When NaLi5CdCl8 (space group Immm) is calculated with PBE, the density is 2.521 g/cm3, the mean nearest-neighbor separation is 2.616 Å, the cell parameter a is 7.447 Å, the length of lattice vector b is 7.562 Å, the length of lattice vector c is 10.62 Å and the mean nearest-neighbour (NN) distance of sodium for a coordination number of 6 is 2.735 Å.